r²SCAN molecular dynamics gives the recoil ejection of Si from the surface of bare 4H-SiC(11-20) (Si atom 0.23 Å below the topmost atom, with 3 Si-C bonds to the surface, 14.0 eV recoil along the outward surface normal, 1.07 nm² cell, 0 K, single trajectory) a magnetic moment within the Si's atomic spheres (at 5.59 fs) of 0.00 μB, a magnetic moment within the Si's atomic spheres (at 11.55 fs) of 0.26 μB, a magnetic moment within the Si's atomic spheres (at 16.89 fs) of 0.00 μB, a magnetic moment within the Si's atomic spheres (at 23.88 fs) of 0.07 μB, a magnetic moment within the Si's atomic spheres (at 32.11 fs) of 0.24 μB and a magnetic moment within the Si's atomic spheres (at 42.21 fs) of 0.35 μB.